Simulation summary

1. AlBAs2 (space group R3m), (11-20) surface, 3.7 Å film: HISS (remark: doubtful: it includes the strain energy of another functional's geometry) specific surface energy 0.54 J/m^2
2. Ti4Ir3 intermetallic (space group P-1), V_Ir^{0} (site 3 of 3), 28-site supercell: HSE06 density of electronic states g(E) within roughly 0.4 eV on either side of the Fermi level 0.508 states/eV per atom
3. titanium niobium boride TiNb2B2 (space group P4/mbm): r2SCAN density of electronic states g(E) within roughly 0.2 eV on either side of the Fermi level 0.665 states/eV per atom
4. zinc diphosphide (space group Pna21): LDA average electron effective mass 0.49 m₀
5. Sr2Zn3Ga5 (space group P-4m2), neutral H interstitial, 30-atom cell: r2SCAN (remark: doubtful) density of electronic states g(E) within roughly 0.4 eV on either side of the Fermi level 0.280 states/eV per atom
6. ZrSnS3Se (space group Imm2), Ga_Sn, 1 out of 4: PBEsol computed E_LUMO − E_HOMO 0.000 eV
7. Cd6STe5 (space group C222), V_Te^{0} (site 1 of 3), 24 atoms per supercell, pure elements as reference: SCAN (remark: doubtful: it includes the strain energy of another functional's geometry) defect formation energy 2.58 eV
8. Ti2C (space group I41/amd), Ta substituting for Ti, 1 in 16: PBEsol substitution energy E_sub 0.20 eV
9. ScTeSe (space group Cmcm): PBEsol heat of formation -1.24 eV per atom
10. Ca4Ag2ZnGa (space group R-3m), (11-20) surface, 12.8 Å film: HSEsol workfunction 3.13 eV
11. barium zirconium iron oxide Ba3ZrFe2O9 (space group P-3m1), Ca_Ba (site 2 of 2), 1 out of 9: r2SCAN (remark: doubtful: the cells may differ in a second way, such as a distortion that only some of them made, so their differences needn't come from the stated change) maximum spin magnetic moment on a single atom 3.784 μ_B
12. lithium gold phosphide LiAuP2 (space group Cc), Pd_Au, 1 out of 10: HSE06 computed widest gap in the density of states around EF 0.323 eV, computed E_LUMO − E_HOMO 0.000 eV
13. 2H-tantalum(IV) selenide (space group P63/mmc), N_Se, 1 out of 16: OFR2 (remark: doubtful: the cells may differ in a second way, such as a distortion that only some of them made, so their differences needn't come from the stated change) density of electronic states g(E) within roughly 0.4 eV on either side of the Fermi level 0.607 states/eV per atom
14. Zr4Zn2In5 intermetallic (space group P2/m): HSE06 density of electronic states g(E) within roughly 0.4 eV on either side of the Fermi level 0.302 states/eV per atom, isotropic shear modulus μ (Hill approximation) 60.46 GPa, Hill-averaged Young's modulus 150.2 GPa, Poisson's ratio (Voigt–Reuss–Hill average) 0.242, longitudinal sound speed in the polycrystalline material 4.792 km s⁻¹, polycrystalline transverse sound velocity 2.796 km s⁻¹
15. Y2NiGe6 (space group Pm), Hf substituting for Y (10-fold site), 1 in 8: PBEsol density of electronic states g(E) within roughly 0.4 eV on either side of the Fermi level 0.262 states/eV per atom
16. rock-salt gallium monophosphide: LDA density of electronic states g(E) within roughly 0.4 eV on either side of the Fermi level 0.463 states/eV per atom
17. erbium copper germanide ErCuGe (space group P63mc), (11-20) slab, 4.2 Å thick: PBEsol net magnetic moment μ 0.87 μ_B/atom
18. MgZn2Te3 (space group Cc), (010) surface, 6.6 Å film: PBEsol ionization energy 5.26 eV
19. sodium silver chloride NaAg4Cl5 (space group I4/mmm), (100) slab, 3.9 Å thick: HSE06 conduction band minimum below the vacuum level 3.47 eV
20. Ir8Rh intermetallic (space group I4/mmm), (100) slab, 4.1 Å thick: r2SCAN workfunction 4.80 eV
21. RhCu7 intermetallic (space group Fm-3m), Cu_Rh^{0}, 32-site supercell: r2SCAN density of electronic states g(E) within roughly 0.4 eV on either side of the Fermi level 0.373 states/eV per atom
22. Ag2Au6Sn intermetallic (space group Immm): PBEsol average volume per atom 17.5 A^3/atom
23. magnesium palladium oxide MgPd3O6 (space group Cmmm), Li_Mg, 1 out of 4: optB86b-vdW (remark: doubtful) net μ_spin per cell 0.013 μ_B, maximum spin magnetic moment on a single atom 0.001 μ_B
24. Pd9PtAl4 (space group P1), far pair: r2SCAN (remark: doubtful: the reference from which the result counts may be unsound) pair binding energy (negative = bound) 0.173 eV